Simulation summary

| compound | case | method | remark | result |
|---|---|---|---|---|
| CF4/Rh(111), clean surface | 1.01 intact molecules per nm² | vdW-DF2 | the same calculation in r2SCAN+rVV10 missed its lab check | energy of adsorption, negative when adsorption is favorable -0.18 eV |
| Hf(OtBu)4 adsorbed on amorphous HfO2 with 6.7 OH per nm² | 0.42 intact molecules per nm² | ωB97M-V//r2SCAN+rVV10 | not checked against measurements; one small patch, and a learned potential made the glass | energy of adsorption, negative when adsorption is favorable -2.72 eV |
| Mo(NMe2)4 adsorbed on W(110), with half a layer of O in threefold hollows (2×1) | 0.88 intact molecules per nm² | vdW-DF2 | not checked against measurements | energy of adsorption, negative when adsorption is favorable -1.39 eV |
| SiF2/NH-terminated TiN(111), NH filling the next N layer | 1.08 intact molecules per nm² | r2SCAN+rVV10 | not checked against measurements; an idealized termination | energy of adsorption, negative when adsorption is favorable -2.64 eV |
| CO2 adsorbed on Ru(10-11) | - | optB88-vdW//rev-vdW-DF2 | the same calculation in rev-vdW-DF2 missed its lab check | Ead (negative = bound) -0.79 eV; formation energy relative to H2O(g), CH4(g) and H2(g) 1.08 eV |
| SiCl3CH2CHCH2* on Si-terminated CoSi2(111) | - | RPBE//rev-vdW-DF2 | the same calculation in rev-vdW-DF2 missed its lab check | Ead (negative = bound) 0.63 eV; ΔE_form (ref. CH4(g), SiH4(g), HCl(g), H2(g)) 1.76 eV |
| Si-terminated PtSi(011) slab (axes b < a < c) carrying adsorbed CH3CHCH2 | - | optB88-vdW//rev-vdW-DF2 | the same calculation in rev-vdW-DF2 missed its lab check | Ead (negative = bound) -1.71 eV; formation energy ΔEf with respect to gaseous CH4 and H2 1.09 eV |
| O3 on clean β-Ga2O3(010) | 0.73 intact molecules per nm² | r2SCAN+rVV10 | the program warned about an electronic state; the gap nearly closes, so it's sensitive to the cell and method; the surface is metastable, as it has a lower form | energy of adsorption, negative when adsorption is favorable -2.06 eV |
| tricarbonyl(1,3-cyclohexadiene)ruthenium adsorbed on amorphous SiO2 with 4.1 F per nm² | 0.69 intact molecules per nm² | HSE06-D3//r2SCAN+rVV10 | not checked against measurements; one small patch, and a learned potential made the glass; the surface is metastable, as it has a lower form | energy of adsorption, negative when adsorption is favorable -0.86 eV |
| Ti(NMe2)4 adsorbed on Si(100)-(2×1), with one OH and one H on each dimer, and every OH on the same side of the row | 0.85 intact molecules per nm² | rev-vdW-DF2//r2SCAN+rVV10 | not checked against measurements | energy of adsorption, negative when adsorption is favorable -0.85 eV |
| W(NtBu)2(NMe2)2 adsorbed on bare Ge(100), with buckled dimers (p(2×2)) | 0.39 intact molecules per nm² | RPBE-D3//r2SCAN+rVV10 | the same calculation in r2SCAN+rVV10 missed its lab check | energy of adsorption, negative when adsorption is favorable -1.65 eV |
| atomic F adsorbed on Si-terminated tetragonal MoSi2(112) | - | rev-vdW-DF2 | this method missed its lab check | Ead (negative = bound) -5.61 eV; formation energy ΔEf with respect to gaseous HF and H2 -1.72 eV |
| β-Si3N4(0001) surface bearing 6.0 OH and 6.0 NH per nm², with adsorbed AlCl3 | 0.67 intact molecules per nm² | RPBE-D3//r2SCAN+rVV10 | not checked against measurements; counts from the monomer, though the vapour can be largely dimers; the surface is metastable, as it has a lower form; a bond of the surface opens | energy of adsorption, negative when adsorption is favorable -1.89 eV |
| acetylacetone (enol) adsorbed on Mo(110), with half a layer of O in threefold hollows (2×1) | 0.89 intact molecules per nm² | RPA@PBEsol//r2SCAN+rVV10 | not checked against measurements; at best metastable, as a reacted form is lower in r2SCAN+rVV10 | energy of adsorption, negative when adsorption is favorable -1.01 eV |
| Sr(C5Me5)2 adsorbed on hydroxylated α-Al2O3(0001), with 15.3 bridging OH per nm² | 0.73 intact molecules per nm² | HSE06-D3//r2SCAN+rVV10 | not checked against measurements | energy of adsorption, negative when adsorption is favorable -1.26 eV |
| SiH2(NEt2)2 adsorbed on fluorinated wurtzite ZnO(10-10), with 11.9 F per nm² | coverage 0.50 per nm², intact | RPBE-D3//r2SCAN+rVV10 | not checked against measurements; the surface is metastable, as it has a lower form; a bond of the surface opens | energy of adsorption, negative when adsorption is favorable -1.57 eV |